crystal; theory; remark; dissociation energy D_0 [eV]
gas-phase dissociation TiCl(OMe)2⁺ → TiCl(OMe)⁺ + OCH3; ωB97M-V//ωB97X-D3(BJ); "not checked against measurements; unsure, as CCSD(T) disagrees"; 4.13
Cl⁻ + HfFCl2 dissociation channel of isolated HfFCl3⁻; ωB97M-V//ωB97X-D3(BJ); not checked against measurements; 2.68
bond cleavage in gaseous PFBr2⁻ yielding PFBr⁻ and a neutral Br atom; ωB97M-V//ωB97X-D3(BJ); not checked against measurements; 2.81
the gas-phase dissociation FeCp(CO)⁻ → Fe(CO) + Cp⁻; ωB97M-V//ωB97X-D3(BJ); "not checked against measurements; spin-contaminated; a ground state's spin is unsure"; 2.88